- GaP: HSE06 d(Ga–P) for the 4 closest P atoms 2.37 angstrom, Ga–P bond-stretching force constant (4 nearest P neighbours) 6.7 eV/Å²
- zinc-blende AlP, gallium-for-aluminum substitution, neutral: r2SCAN d(Ga–P) for the 4 closest P atoms 2.37 angstrom, Ga–P bond-stretching force constant (4 nearest P neighbours) 5.8 eV/Å²